Cr3Si-type triniobium aluminide, Cu_Nb, 1 of 24 replaced; r²SCAN+SOC; mean density of states in a window of roughly ±0.4 eV centred on EF 0.982 states/eV per atom